DFT results

gaseous NiH(dmamp)⁺, doublet, cation of: (1-dimethylamino-2-methyl-2-propoxo)hydridonickel / B2GP-PLYP-D3(BJ)//ωB97X-D3(BJ) (remark: spin-contaminated) / electronic spin-state splitting E_quartet − E_doublet 0.21 eV
gaseous CoCp(C2Me2)(CO)⁺, doublet, cation of: (2-butyne)(carbonyl)(cyclopentadienyl)cobalt / ωB97M-V//ωB97X-D3(BJ) / electronic spin-state splitting E_quartet − E_doublet 0.48 eV